First-principles data

GaN covered by Hf0.7Mg0.3O1.46N0.16 by r2SCAN with hybrid band edges (remark: a learned potential made the glass) -> hole injection barrier 0.573 eV
HfO2 with a Re3Ga overlayer by r2SCAN with HSE06 band edges (remark: a learned potential made the glass; doubtful) -> p-type SBH 3.894 eV